Calculated properties

RPBE on rescaled rev-vdW-DF2 geometries run on Zr_Rh in Rh(110) (site depth 4.0 Å) (remark: the same calculation in rev-vdW-DF2 missed its lab check on pure metals) finished: substitutional formation energy E_form (Zr supplied by solid zirconium, Rh removed to solid rhodium) = -2.32 eV, ΔE_seg (this site minus the equivalent site at 5.2 Å depth) = -0.15 eV
RPBE on rescaled rev-vdW-DF2 geometries run on Si-terminated C49-TiSi2(021) surface with one Si atom of its top plane replaced by Ni, axes a < c < b, Ni shifts off its nominal site (remark: the same calculation in rev-vdW-DF2 missed its lab check on pure metals; the real surface would probably be partly covered by its own adatoms) finished: energy of substituting an atom from ferromagnetic solid nickel for silicon, with the removed atom going to solid silicon = 0.41 eV
RPBE on rescaled rev-vdW-DF2 geometries run on Sc in place of one Mo atom in the top plane of the Mo(100) surface (remark: the same calculation in rev-vdW-DF2 missed its lab check on pure metals; run without spin, though it may be magnetic) finished: substitutional formation energy E_form (Sc supplied by solid scandium, Mo removed to solid molybdenum) = -1.58 eV, ΔE_seg (this site minus the equivalent site at 4.6 Å depth) = -2.07 eV
PBEsol on r2SCAN geometries run on Re substituted at the Ta position in non-crystalline Ta39Al14N47, arithmetic mean over sites (remark: not checked against measurements; a learned potential made the glass) finished: substitution energy relative to bulk Re and bulk Ta = 2.20 eV
rev-vdW-DF2 run on Nb in place of one Co atom 4.3 Å below the Co/Si-terminated CoSi(100) surface (remark: this method missed its lab check on pure metals; the clean slab may be magnetic) finished: E_f(Nb_Co) vs. solid Nb and FM bulk Co = 2.48 eV
BEEF-vdW on rescaled rev-vdW-DF2 geometries run on substitutional Pt at the Si site 0.7 Å below the Si/Ti-terminated TiSi(210) surface, axes b < c < a (remark: the same calculation in rev-vdW-DF2 missed its lab check on pure metals) finished: substitutional formation energy E_form (Pt supplied by solid platinum, Si removed to solid silicon) = 0.27 eV, ΔE_seg (this site minus the equivalent site at 5.0 Å depth) = -0.38 eV
RPBE on rescaled rev-vdW-DF2 geometries run on Mg_Si defect in the topmost plane of the Si-terminated (021) surface of ZrSi2, b > a > c (remark: the same calculation in rev-vdW-DF2 missed its lab check on pure metals; metastable, as the impurity lies lower away from the site) finished: substitutional formation energy E_form (Mg supplied by solid magnesium, Si removed to solid silicon) = 0.55 eV, ΔE_seg (this site minus the equivalent site at 5.6 Å depth) = -0.90 eV
BEEF-vdW on rescaled rev-vdW-DF2 geometries run on F_Ni in FM Ni(100) (site depth 1.7 Å) (remark: the same calculation in rev-vdW-DF2 missed its lab check on pure metals; metastable, as the impurity lies over 1 eV lower away from the site) finished: substitution energy with F referenced to HF(g) − ½ H2(g) and Ni to ferromagnetic bulk Ni = 2.92 eV, ΔE_seg (this site minus the equivalent site at 5.2 Å depth) = 0.04 eV
r2SCAN+rVV10 on rescaled rev-vdW-DF2 geometries run on N_Sc defect in the topmost plane of the Sc-terminated (010) surface of ScSi, lattice parameters c < a < b, N relaxed off-site (remark: the same calculation in rev-vdW-DF2 missed its lab check on pure metals; metastable, as the impurity lies lower away from the site) finished: substitutional impurity formation energy (μ_N set by gaseous NH3 minus 3/2 H2, μ_Sc by bulk solid Sc) = 2.43 eV
rev-vdW-DF2 run on H_Ni defect 4.3 Å beneath the Al-terminated (100) surface of NiAl, H at the vacancy edge, cost of creating the vacancy included (remark: this method missed its lab check on pure metals; the clean slab may be magnetic; run without spin, though it may be magnetic) finished: energy to substitute H for Ni, with H from ½ H2(g) and Ni returned to ferromagnetic Ni(s) = 1.56 eV
r2SCAN run on La substituted at the Ru position in non-crystalline Ru50Ti50, arithmetic mean over sites (remark: not checked against measurements; a learned potential made the glass) finished: substitution energy relative to bulk La and bulk Ru = 2.37 eV
PBEsol on r2SCAN geometries run on Be on Ti's site in amorphous Ti35Al15N50, mean over sites (remark: not checked against measurements; a learned potential made the glass) finished: substitution energy relative to bulk Be and bulk Ti = 1.63 eV
rev-vdW-DF2 run on Ru-for-Ti substitution at one site 4.2 Å below the TiN(100) surface (remark: this method missed its lab check on pure metals) finished: substitutional formation energy E_form (Ru supplied by solid ruthenium, Ti removed to solid titanium) = 5.31 eV
PBEsol on r2SCAN geometries run on Ti substituted at the Ru position in non-crystalline Ru50Zr50, arithmetic mean over sites (remark: not checked against measurements; a learned potential made the glass) finished: substitution energy relative to bulk Ti and bulk Ru = 0.42 eV
r2SCAN run on Hf substituted at the Ta position in non-crystalline Ta50C25N25, arithmetic mean over sites (remark: not checked against measurements; a learned potential made the glass) finished: substitution energy relative to bulk Hf and bulk Ta = -0.60 eV
r2SCAN+rVV10 on rescaled rev-vdW-DF2 geometries run on substitutional Pd at a top-layer Al site of the Al/Rh-terminated RhAl(110) surface (remark: the same calculation in rev-vdW-DF2 missed its lab check on pure metals) finished: substitutional formation energy E_form (Pd supplied by solid palladium, Al removed to solid aluminum) = 2.10 eV, ΔE_seg (this site minus the equivalent site at 4.3 Å depth) = -0.68 eV
RPBE on r2SCAN geometries run on Ti substituted at the Hf position in non-crystalline Hf41Si11N48, arithmetic mean over sites (remark: not checked against measurements; a learned potential made the glass) finished: substitution energy relative to bulk Ti and bulk Hf = 0.38 eV
BEEF-vdW on rescaled rev-vdW-DF2 geometries run on one Sc-for-Si substitution 0.4 Å deep in NbSi2(10-12) with Si termination (remark: the same calculation in rev-vdW-DF2 missed its lab check on pure metals) finished: substitutional formation energy E_form (Sc supplied by solid scandium, Si removed to solid silicon) = 0.12 eV, ΔE_seg (this site minus the equivalent site at 4.1 Å depth) = -1.17 eV
r2SCAN+rVV10 on rescaled rev-vdW-DF2 geometries run on Sn in place of one Ru atom in the top plane of the Ru(10-11) surface (remark: the same calculation in rev-vdW-DF2 missed its lab check on pure metals) finished: E_sub (Sn replacing Ru, solid α-Sn and solid Ru references) = -2.04 eV, ΔE_seg (this site minus the equivalent site at 4.4 Å depth) = -2.72 eV
rev-vdW-DF2 run on substitutional S on the Ta site 3.3 Å below the N-terminated ε-TaN(10-11) surface (remark: this method missed its lab check on pure metals) finished: substitution energy of S for Ta (S referenced to gas-phase H2S minus H2, Ta to solid Ta) = 4.97 eV
BEEF-vdW on rescaled rev-vdW-DF2 geometries run on Ru in place of one Al atom in the top plane of the Al/Ru-terminated RuAl(110) surface (remark: the same calculation in rev-vdW-DF2 missed its lab check on pure metals) finished: substitutional formation energy E_form (Ru supplied by solid ruthenium, Al removed to solid aluminum) = 2.10 eV
r2SCAN+rVV10 on rescaled rev-vdW-DF2 geometries run on Pd in place of one Co atom 4.0 Å below the ferromagnetic Co(0001) surface (remark: the same calculation in rev-vdW-DF2 missed its lab check on pure metals) finished: E_f(Pd_Co) vs. solid Pd and FM bulk Co = 0.36 eV
rev-vdW-DF2 run on Rh_Ti defect 1.3 Å beneath the Al-terminated (110) surface of Al3Ti (remark: this method missed its lab check on pure metals) finished: substitutional formation energy E_form (Rh supplied by solid rhodium, Ti removed to solid titanium) = -0.37 eV, ΔE_seg (this site minus the equivalent site at 4.0 Å depth) = 0.10 eV
PBEsol on r2SCAN geometries run on P substituted at the W position in non-crystalline W50Si20N30, arithmetic mean over sites (remark: not checked against measurements; a learned potential made the glass) finished: substitution energy relative to bulk P and bulk W = 1.13 eV
r2SCAN run on V substituted at the W position in non-crystalline W50Si20N30, arithmetic mean over sites (remark: not checked against measurements; a learned potential made the glass) finished: substitution energy relative to bulk V and bulk W = -1.21 eV
RPBE on rescaled rev-vdW-DF2 geometries run on Ru in place of one Si atom 2.6 Å below the Si/Ti-terminated Ti5Si3(0001) surface (remark: the same calculation in rev-vdW-DF2 missed its lab check on pure metals; run without spin, though it may be magnetic) finished: substitutional formation energy E_form (Ru supplied by solid ruthenium, Si removed to solid silicon) = 1.25 eV
RPBE on r2SCAN geometries run on Mg substituted at the Ni position in non-crystalline Ni60Nb40, arithmetic mean over sites (remark: not checked against measurements; a learned potential made the glass; only 2 sites gave a value) finished: substitution energy relative to bulk Mg and bulk Ni = 1.29 eV
PBEsol on r2SCAN geometries run on V substituted at the Zr position in non-crystalline Zr41Si11N48, arithmetic mean over sites (remark: not checked against measurements; a learned potential made the glass) finished: substitution energy relative to bulk V and bulk Zr = 1.81 eV
r2SCAN+rVV10 on rescaled rev-vdW-DF2 geometries run on substitutional Mg at the Co site 1.9 Å below the Co/Si-terminated CoSi2(110) surface, Mg shifts off the site during geometry optimization (remark: the same calculation in rev-vdW-DF2 missed its lab check on pure metals; a host atom moved far off its site; metastable, as the impurity lies over 1 eV lower away from the site) finished: E_f(Mg_Co) vs. solid Mg and FM bulk Co = 2.02 eV, ΔE_seg (this site minus the equivalent site at 3.8 Å depth) = -1.22 eV
r2SCAN run on Ag substituted at the Ni position in non-crystalline Ni60Nb40, arithmetic mean over sites (remark: not checked against measurements; a learned potential made the glass; only 2 sites gave a value) finished: substitution energy relative to bulk Ag and bulk Ni = 1.63 eV
BEEF-vdW on rescaled rev-vdW-DF2 geometries run on Nb in place of one Cu atom 3.6 Å below the Cu(100) surface (remark: the same calculation in rev-vdW-DF2 missed its lab check on pure metals) finished: substitutional formation energy E_form (Nb supplied by solid niobium, Cu removed to solid copper) = 1.23 eV, ΔE_seg (this site minus the equivalent site at 5.4 Å depth) = 0.09 eV
RPBE on r2SCAN geometries run on Bi substituted at the Ta position in non-crystalline Ta40W35Si25, arithmetic mean over sites (remark: not checked against measurements; a learned potential made the glass; only 2 sites gave a value) finished: substitution energy relative to bulk Bi and bulk Ta = 3.37 eV